First-principles data

r2SCAN+rVV10 gives Bi3SbTe6 (No. 11) a density of 7.07 g/cc, an energy relative to competing phases of 43 meV per atom and a cohesive energy Ec of 2.74 eV/atom.
r²SCAN predicts that vanadium chromium cobalt silicide (VCrCo2Si2) (No. 31) has a density of 6.38 g/cc, an energy relative to competing phases of 9 meV per atom, a cohesive energy Ec of 4.94 eV/atom and a DOS(EF) of 0.57 per eV per atom.